{"compound": "Ca(NH3)2Br2", "space_group": "C2/m", "method": "r²SCAN + SOC", "SOC-induced valence-band spin splitting [meV]": 0.00, "spin-splitting parameter α of the valence band [eV Å]": 0.00, "conduction-electron spin splitting [meV]": 0.00, "CB spin-splitting coefficient α [eV Å]": 0.00}